formula  space group  system  functional  defect formation enthalpy ΔHf [eV]
Hg4ZnSeTe4  I-4, tetragonal  neutral Te monovacancy, 30-atom supercell, elemental reference states  PET-OMAD-S+D3(BJ) (machine-learned potential)  1.57